DFT results

near-interface trivalent silicon (two Si back bonds, one O back bond), HfO2 on Si(001) (0.4 Å into the Si from interface 1, the upper (001) face of Si against HfO2, total charge 0, reaction: Si-H + H2O → Si-OH + H2) was studied in r2SCAN+rVV10 (remark: one path at one site in one model; the reactants have a lower arrangement; the start differs between HSE06 and r2SCAN; not checked against measurements), where its energy of the reaction's starting structure, taking the isolated uncharged passivated site plus H2O in vacuum as zero equals 0.10 eV. Within HISS, a near-interface Ga dangling bond with three N back-bonds at SiO2 on both polar faces of GaN (0.7 Å into the GaN from interface 1, the Ga face, (0001), of GaN against SiO2, total charge 0, reaction: among the atoms of Ga-F + H2O, a step that breaks Ga-O, Ga-F and O-H and forms Ga-O, Ga-O and F-H) (remark: one path at one site in one model; an end point may not be fully relaxed; may include a change elsewhere in the stack; not checked against measurements) is found to have an energy of the reaction's starting structure, taking the isolated uncharged passivated site plus H2O in vacuum as zero of -1.48 eV and a final-state energy E_FS measured from the neutral passivated site and gas-phase H2O at infinite separation of 0.08 eV.